Computed values

Formula	Symmetry	System	Functional	Remark	Result
freestanding MgO thin film with (100) surfaces and 7 cation layers derived from the Fm-3m rocksalt structure	-	p(3×3) cell, clean slab	r²SCAN+rVV10	not checked against measurements	surface energy (mean of both faces) 1.3 J/m2; energy relative to the bulk rock salt (Fm-3m) phase 200.5 meV per cation; magnitude of the difference between its faces' vacuum levels 0.00 eV
vapor-phase elimination of atomic Br from FeBr2(CO)2 to give FeBr(CO)2	-	-	r²SCAN-D4//ωB97X-D3(BJ)	not checked against measurements; a ground state's spin is unsure	bond dissociation energy at 0 K 2.57 eV
α-cristobalite SiO2(101) with 4.9 single silanols per nm²	-	etch step (*O)TiF3 + HF(g) → *OH + TiF4(g) (HF breaking the last Ti-O back bond; once the site has reacted with 2 HF; Ti in place of the reacting Si atom; the site also has a dative bond to *OH), 1.63 nm² cell	rev-vdW-DF2//r²SCAN+rVV10	r2SCAN+rVV10 missed its lab check on barriers; a better way to the gas may need less; a higher saddle may lie on the way	overall barrier (largest rise from any state to a later one, desorption included) 0.89 eV
[Sn(H2O)5]²⁺ + C3H4N2 = [Sn(C3H4N2)(H2O)3]²⁺ + 2 H2O (aqueous)	-	ligand, in any protonation state: imidazole	ωB97M-V/SMD//B3LYP-D4 with 12 explicit outer waters plus a DLPNO-CCSD(T) correction found without them	the same calculation in ωB97M-V/SMD missed its lab check; the method's mean absolute error on like measurements is 2.3 log units	log10 of the binding constant at 25 °C 1.2
the fcc Ir(111) / 1 atomic plane of bcc Mo(110) / fcc Ir(111) junction	-	listed from the bottom up, matched at 15:14:15 surface cells, strained by up to 1.4%, each crystal's close-packed rows turned from the last one's by 11° then 11°, the two leads twinned	r²SCAN	an idealized interface; a layer is distorted or partly rebuilt	interlayer spacing (between the lower Ir and the Mo) 2.18 Å; shortest Ir-Mo distance (between the lower Ir and the Mo) 2.67 Å
TaF5* + H* → TaF4* + HF* on Al-terminated Al3Ta(110)	-	-	harmonic transition-state theory on r²SCAN+rVV10//rev-vdW-DF2	the same calculation in rev-vdW-DF2 missed its lab check on barriers; the saddle has no imaginary mode on a rigid slab	log10 of the forward rate constant in s⁻¹ (200 °C, per site at unit coverages) -5.1; log10 of the forward rate constant in s⁻¹ (300 °C, per site at unit coverages) -2.0; log10 of the forward rate constant in s⁻¹ (400 °C, per site at unit coverages) 0.1; log10 of the backward rate constant in s⁻¹ (300 °C, per site at unit coverages) 8.0
monoclinic HfO2	P21/c	interstitial Au, net spin 0 μB at charge +3 and 1 μB at charge +2	DD-r²SCAN	one charge is never the lowest (negative U)	mass-weighted displacement ΔQ between the charge states (+3/+2) 2.16 amu^½ Å; largest displacement of an atom between the charge states (+3/+2) 0.13 Å
4H-silicon carbide	-	Fe_{Si}, 4H polytype, charge 0, spin 2, on the hexagonal site of Si, about Cs symmetry, nucleus: Si with 4 C at 1.86 to 1.89 Å, 3.09 Å from the atom with the most spin, the higher in isotropic coupling's size of 2 such	r²SCAN on HSE06 geometries	-	net spin on the atom (in its Voronoi cell) 0.023 electrons